Computed values

G0W0@HSE06 run on monoclinic NO13P3Zr2 (Cc), start: HSE06 finished: least direct gap by G0W0 from HSE06 = 4.97 eV, excess of the least direct gap over the band gap by G0W0 from HSE06 = 0.02 eV
r2SCAN+rVV10 run on AgCrVSe4 (P4122) finished: energy of formation = -0.67 eV/atom